Simulation summary

| compound | symmetry | method | lowest photon energy with direct absorption coefficient α_dir ≥ 1 μm⁻¹ [eV] | calculated absorption onset relative to the band gap [eV] | lowest photon energy with direct absorption coefficient α_dir ≥ 10 μm⁻¹ [eV] | α_direct at λ = 589 nm [per μm] | theoretical maximum power conversion efficiency of a 0.5 μm thick solar cell from direct absorption [%] |
|---|---|---|---|---|---|---|---|
| CaMo2O7 | P21 | r2SCAN shifted to the HSE06 gap | 5.12 | 0.02 | 5.32 | 0.00 | 0.0 |
| SrNi3(CO3)4 | #155 | r2SCAN+U shifted to the HSE06 gap | 5.27 | 0.26 | 5.85 | 0.00 | 0.0 |
| cesium lithium cadmium oxide CsLiCdO2 | #12 | r2SCAN shifted to the HSE06 gap | 3.01 | 0.11 | 3.94 | 0.00 | 4.3 |
| AgAu(CN)4 | #13 | r2SCAN shifted to the HSE06 gap | 4.21 | 0.14 | 4.31 | 0.00 | 0.0 |
| Ba3SeS2 | Immm | r2SCAN+rVV10 shifted to the HSE06 gap | 3.11 | 0.16 | 3.42 | 0.00 | 3.2 |
| potassium sodium silver iodide KNaAg2I4 | #23 | r2SCAN+rVV10 shifted to the HSE06 gap | 3.50 | 0.94 | 3.92 | 0.00 | 0.9 |
| sodium niobium sulfide Na3NbS4 | #43 | r2SCAN shifted to the HSE06 gap | 3.29 | 0.10 | 3.47 | 0.00 | 2.4 |
| Sr6YCr(BO3)6 | #148 | r2SCAN+U shifted to the HSE06 gap | 5.89 | 0.52 | 5.98 | 0.00 | 0.0 |
| C7H2ClF3O2 | P21/c | r2SCAN+rVV10 shifted to the HSE06 gap | 4.43 | 0.49 | 4.50 | 0.00 | 0.0 |
| Fr2Ga2As2O7 | #44 | r2SCAN shifted to the HSE06 gap | 4.96 | 0.14 | 5.39 | 0.00 | 0.0 |
| Cs2B12Cl12 | R-3 | r2SCAN shifted to the HSE06 gap | 6.17 | 1.74 | 6.91 | 0.00 | 0.0 |
| Sr3CaO4 | Cmmm | r2SCAN shifted to the HSE06 gap | 4.92 | 0.11 | 5.32 | 0.00 | 0.0 |
| Tl2HfBr5Cl | I4mm | r2SCAN+rVV10 shifted to the HSE06 gap | 4.23 | 0.17 | 4.53 | 0.00 | 0.0 |
| Li4YSbO6 | C2 | r2SCAN shifted to the HSE06 gap | 5.44 | 0.27 | 5.98 | 0.00 | 0.0 |
| VOF3 | #8 | r2SCAN+rVV10 shifted to the HSE06 gap | 4.97 | 0.02 | 5.42 | 0.00 | 0.0 |
| Li2TiOS2 | #14 | r2SCAN shifted to the HSE06 gap | 3.47 | 0.14 | 3.62 | 0.00 | 1.3 |
| RbK2LaCl6 | R3 | r2SCAN+rVV10 shifted to the HSE06 gap | 6.85 | 0.09 | 6.89 | 0.00 | 0.0 |
| C18H6S3 | #4 | r2SCAN+rVV10 shifted to the HSE06 gap | 3.26 | 0.01 | 3.42 | 0.00 | 2.5 |
| thallium zinc neptunium bromide TlZn2NpBr8 | #148 | r2SCAN+rVV10 shifted to the HSE06 gap | 4.06 | 0.26 | 4.79 | 0.00 | 0.0 |
| Sr3Fe2TeO9 | #165 | r2SCAN+U shifted to the HSE06 gap | 4.15 | 0.09 | 4.23 | 0.00 | 0.0 |
| RbU(PO4)2 | P-3m1 | r2SCAN+U shifted to the HSE06 gap | 4.18 | 0.24 | 4.37 | 0.00 | 0.0 |
| CsRb2At3 | P-3m1 | r2SCAN shifted to the HSE06 gap + spin-orbit coupling | 3.19 | 0.02 | 4.31 | 0.00 | 2.8 |
| KMgMoCl6 | P-31c | r2SCAN+U+rVV10 shifted to the HSE06 gap | 4.16 | 0.41 | 5.28 | 0.00 | 0.0 |
| Rb3AsO3S | #11 | r2SCAN shifted to the HSE06 gap | 4.94 | 0.29 | 5.68 | 0.00 | 0.0 |
| Ca2GeSiN4 | #82 | r2SCAN shifted to the HSE06 gap | 5.09 | 0.08 | 5.44 | 0.00 | 0.0 |
| CaCr(CO3)2 | #2 | r2SCAN+U shifted to the HSE06 gap | 4.81 | 1.04 | 4.96 | 0.00 | 0.1 |
| Ra2SrPoO6 | #148 | r2SCAN shifted to the HSE06 gap | 3.81 | 0.47 | 4.19 | 0.00 | 0.5 |
| SrMo2O5(SeO3)2 | #2 | r2SCAN+rVV10 shifted to the HSE06 gap | 3.85 | 0.16 | 4.31 | 0.00 | 0.2 |
| C7H13N3O3 | P21 | r2SCAN+rVV10 shifted to the HSE06 gap | 6.55 | 0.23 | 6.69 | 0.00 | 0.0 |
| cesium lithium chromium hydride Cs2LiCrH6 | #164 | r2SCAN shifted to the HSE06 gap | 5.48 | 0.69 | 5.73 | 0.00 | 0.0 |
| C8H5NOS2 | #33 | r2SCAN+rVV10 shifted to the HSE06 gap | 3.67 | 0.02 | 3.72 | 0.00 | 0.6 |
| ordered Cs0.8K0.2I | #139 | r2SCAN+rVV10 shifted to the HSE06 gap | 4.91 | 0.02 | 5.38 | 0.00 | 0.0 |